Simulation summary

## GaV4O8 (space group F-43m)
DFT (r2SCAN) results
V/N: 10.1 Å^3/atom

## In3SbPAs (space group P3m1)
DFT (PBE) results
V/N: 30.7 Å^3/atom

## Mn3CdTe4 (space group P-3m1)
PET-OMat-S (machine-learned potential) results
remark: not the ground state
V/N: 24.8 Å^3/atom

## CdAs (space group Pbca)
PET-MAD-S 1.6 (machine-learned potential) results
V/N: 23.9 Å^3/atom